Computed values

We ran r2SCAN on Y4CuAl (C2/c) and found that its quadrupole coupling size (Al) is 9.40 MHz and its highest NQR line (Al) is 2.79 MHz. We ran r2SCAN on intermetallic LaPtIn (Pnma, orthorhombic) and found that its quadrupole coupling size (In) is 137 MHz and its highest NQR line (In) is 21.6 MHz. When NbAsPCl₁₃ (Cmc2₁, orthorhombic) is calculated with r2SCAN+rVV10, the quadrupole coupling size (As) is 130 MHz, the highest NQR line (As) is 65.4 MHz, the field gradient Vzz (P) is -0.31 ×10²¹ V/m² and the field gradient's asymmetry (P) is 0.69. When LiSiBO₄ (I4̄, tetragonal) is calculated with r2SCAN, the quadrupole coupling size (O) is 5.39 MHz and the highest NQR line (O) is 1.55 MHz. When intermetallic Sr₂CuGa₃Sn₄ (P4̄m2, tetragonal) is calculated with r2SCAN, the quadrupole coupling size (Cu) is 8.27 MHz and the highest NQR line (Cu) is 4.14 MHz. We ran r2SCAN+U on InAlCrF₆ (indium aluminum chromium fluoride) (C2, monoclinic) and found that its quadrupole coupling size (Al) is 2.12 MHz, its highest NQR line (Al) is 0.621 MHz, its field gradient Vzz (Cr) is -6.90 ×10²¹ V/m², its field gradient's asymmetry (Cr) is 0.48, its quadrupole coupling size (Cr) is 25.0 MHz and its highest NQR line (Cr) is 13.0 MHz. We ran r2SCAN on intermetallic Ba₂Mg₂Zn₃ (C2/m, monoclinic) and found that its quadrupole coupling size (Mg) is 2.99 MHz and its highest NQR line (Mg) is 0.859 MHz. When KBCF₆ (P2₁/c, monoclinic) is calculated with r2SCAN, the quadrupole coupling size (B) is 1.10 MHz, the highest NQR line (B) is 0.548 MHz, the field gradient Vzz (C) is -6.36 ×10²¹ V/m² and the field gradient's asymmetry (C) is 0.05. We ran r2SCAN on CaZrP₂ (calcium zirconium phosphide) (R3̄m, rhombohedral) and found that its quadrupole coupling size (Zr) is 7.85 MHz, its highest NQR line (Zr) is 2.35 MHz, its field gradient Vzz (P) is -0.60 ×10²¹ V/m² and its field gradient's asymmetry (P) is 0.00. We ran r2SCAN on Ca2Zn2In (Cmmm) and found that its quadrupole coupling size (Zn) is 18.9 MHz, its highest NQR line (Zn) is 5.49 MHz, its field gradient Vzz (In) is 9.58 ×10²¹ V/m², its field gradient's asymmetry (In) is 0.91, its quadrupole coupling size (In) is 179 MHz and its highest NQR line (In) is 27.7 MHz. When intermetallic Ni₂PtCu (Cmmm, orthorhombic) is calculated with r2SCAN, the quadrupole coupling size (Cu) is 9.87 MHz and the highest NQR line (Cu) is 5.05 MHz. We ran r2SCAN+rVV10 on CsK3S2 (P-4m2) and found that its quadrupole coupling size (S) is 3.00 MHz and its highest NQR line (S) is 1.73 MHz. We ran r2SCAN on intermetallic SrScNi₁₀ (Pmmm, orthorhombic) and found that its quadrupole coupling size (Sc) is 20.4 MHz and its highest NQR line (Sc) is 4.36 MHz. We ran r2SCAN on intermetallic NiZnGa₄ (I4/mcm, tetragonal) and found that its quadrupole coupling size (Zn) is 19.1 MHz, its highest NQR line (Zn) is 5.74 MHz, its field gradient Vzz (Ga) is 3.26 ×10²¹ V/m², its field gradient's asymmetry (Ga) is 0.63, its quadrupole coupling size (Ga) is 13.5 MHz and its highest NQR line (Ga) is 7.18 MHz. We ran r2SCAN on Sc₃CuIn₃Si₂ (scandium copper indium silicide) (P6̄2m, hexagonal) and found that its quadrupole coupling size (Cu) is 8.88 MHz, its highest NQR line (Cu) is 4.44 MHz, its field gradient Vzz (In) is -5.02 ×10²¹ V/m², its field gradient's asymmetry (In) is 0.26, its quadrupole coupling size (In) is 93.7 MHz and its highest NQR line (In) is 15.5 MHz. We ran r2SCAN on LaInGe (lanthanum indium germanide) (P3m1, trigonal) and found that its quadrupole coupling size (In) is 135 MHz, its highest NQR line (In) is 22.5 MHz, its field gradient Vzz (Ge) is 0.99 ×10²¹ V/m², its field gradient's asymmetry (Ge) is 0.00, its quadrupole coupling size (Ge) is 4.68 MHz and its highest NQR line (Ge) is 0.781 MHz. When Sr2Pt3ZnGe4 (P-4m2) is calculated with r2SCAN, the quadrupole coupling size (Zn) is 3.69 MHz and the highest NQR line (Zn) is 1.11 MHz. When CaRh₃GaGe (calcium rhodium gallium germanide) (P6̄m2, hexagonal) is calculated with r2SCAN, the quadrupole coupling size (Ge) is 42.4 MHz and the highest NQR line (Ge) is 7.07 MHz. We ran r2SCAN on intermetallic MoNi₄Cu₂ (Cmmm, orthorhombic) and found that its quadrupole coupling size (Cu) is 7.61 MHz and its highest NQR line (Cu) is 3.82 MHz. When Mg2Co (I4/mcm) is calculated with r2SCAN, the quadrupole coupling size (Co) is 19.9 MHz and the highest NQR line (Co) is 4.27 MHz. When K₂CaCuCl₅ (potassium calcium copper chloride) (Cmc2₁, orthorhombic) is calculated with r2SCAN+rVV10, the quadrupole coupling size (Cu) is 47.1 MHz and the highest NQR line (Cu) is 23.8 MHz. We ran r2SCAN on BaCa2Si6 (Immm) and found that its quadrupole coupling size (Ca) is 0.761 MHz and its highest NQR line (Ca) is 0.160 MHz. We ran r2SCAN+rVV10 on C₆H₁₃Cl₂NO₂PtS (P1̄, triclinic) and found that its quadrupole coupling size (S) is 14.6 MHz and its highest NQR line (S) is 7.89 MHz. When intermetallic Zr₂Co₂Au (P4/mbm, tetragonal) is calculated with r2SCAN, the quadrupole coupling size (Co) is 38.9 MHz and the highest NQR line (Co) is 7.74 MHz.